Within r²SCAN, rhombohedral GdAlO3 (gadolinium aluminate) in R-3c is found to have a mass per unit volume of 7.50 g cm⁻³, an E_compound − E_competing phases of 10 meV/atom and an energy of cohesion of 6.80 eV atom⁻¹. Measurements on GdAlO3 (perovskite, Pnma) find a density of 7.44 g/cm³ (from unit-cell volume). SnVCl8 in P2/m was studied in r²SCAN+U+rVV10, where its mass per unit volume equals 3.05 g cm⁻³ and its E_compound − E_competing phases equals 9 meV/atom. orthorhombic MgH2 (magnesium hydride) in Pbca was studied in r²SCAN, where its mass per unit volume equals 1.63 g cm⁻³, its E_compound − E_competing phases equals 47 meV/atom and its energy of cohesion equals 2.35 eV atom⁻¹. Experiment gives MgH2 (P42/mnm) a cohesive energy of 2.27 eV per atom. Experiment gives MgH2 (tetragonal, P42/mnm) a density of 1.45 g/cm³ (298 K). Within r²SCAN+U, orthorhombic sodium titanium oxide (NaTi2O4) in Pmmn is found to have a mass per unit volume of 3.45 g cm⁻³ and an E_compound − E_competing phases of 51 meV/atom. monoclinic TiBO3 (titanium borate) in C2/c was studied in GGA-PBE, where its mass per unit volume equals 4.08 g cm⁻³, its E_compound − E_competing phases equals 107 meV/atom and its energy of cohesion equals 6.73 eV atom⁻¹. Within r²SCAN+U, Cs2MnCl5 in P4/mmm is found to have a mass per unit volume of 3.05 g cm⁻³ and an E_compound − E_competing phases of -6 meV/atom. orthorhombic potassium calcium antimonide (KCaSb) in Pnma was studied in GGA-PBE, where its mass per unit volume equals 3.03 g cm⁻³, its E_compound − E_competing phases equals 5 meV/atom and its energy of cohesion equals 2.63 eV atom⁻¹. triclinic mercury platinum iodide (Hg2PtI6) in P-1 was studied in optB86b-vdW, where its mass per unit volume equals 6.84 g cm⁻³. Within r²SCAN, tetragonal sodium palladium hydride (Na2PdH4) in I4/mmm is found to have a mass per unit volume of 2.87 g cm⁻³, an E_compound − E_competing phases of -20 meV/atom and an energy of cohesion of 2.54 eV atom⁻¹. rhombohedral nickel iron titanium oxide (NiFe2TiO6) in R3 was studied in r²SCAN+U, where its mass per unit volume equals 5.14 g cm⁻³ and its E_compound − E_competing phases equals 47 meV/atom. Within r²SCAN+rVV10, orthorhombic SiTe2 (silicon ditelluride) in C222 is found to have a mass per unit volume of 4.56 g cm⁻³, an E_compound − E_competing phases of 27 meV/atom and an energy of cohesion of 3.33 eV atom⁻¹. Experimentally, SiTe2 (CdI2 type, P-3m1) has a density of 4.39 g/cm³ (pycnometry). CaYFe2Ni2Ge2Si2 in P-4m2 was studied in r²SCAN, where its mass per unit volume equals 5.82 g cm⁻³, its E_compound − E_competing phases equals 65 meV/atom, its energy of cohesion equals 4.75 eV atom⁻¹ and its DOS at the Fermi level equals 0.64 per eV per atom.